| compound | space group | case | theory | remark | result |
|---|---|---|---|---|---|
| Si vacancy with added 4 H near the interface of SiO2 on 4H-SiC(11-20) | - | interface 1, 2.3 Å inside the 4H-SiC | DFT (r2SCAN) | one site in one model; the defect moves or rebonds away from this site; its rebonding leaves an atom further out short of a bond; not checked against measurements | binding energy (positive if bound) relative to 4 free H atoms (Fermi level at the VBM of 4H-SiC) 12.82 eV; binding energy (positive if bound) relative to 4 free H atoms (Fermi level at mid-gap of 4H-SiC) 14.86 eV |
| bare Ni(111) | - | ordered monolayer of the amine C6H7N (R-NH2 → RNH2*, R = phenyl), 3.21 molecules per nm², 1 per cell | r2SCAN+rVV10 on rev-vdW-DF2 geometries | this kind of calculation missed its lab check; such changes were mostly too negative | change in work function on coating -1.94 eV |
| a single Al adatom at an A step (with a square microfacet) of Zn(0001) | - | - | transition-state theory on RPBE with r2SCAN+rVV10's prefactor | the same calculation in r2SCAN+rVV10 missed its lab check on barriers; the adatom is metastable, as it's lower once it enters or rearranges the surface; only a scale, as the barrier is under 3 kT | rate per path of hopping along the step's foot (400 °C) 2.8e+11 s⁻¹ |
| MoP (molybdenum phosphide) | #187 | Na diffusion via vacancies, Mo-substitutional, in a pair with V_Mo, rich limits at Δμ_i = 0 or zero vacancy formation energy, whichever is reached first, without other compounds | DFT (r2SCAN) | this method missed its lab check; a structure wasn't relaxed in its final electronic state; diffusion in real samples may be far faster | activation energy of diffusion with equilibrium vacancies (Mo-rich) 6.02 eV; activation energy of diffusion with equilibrium vacancies (P-rich) 4.61 eV |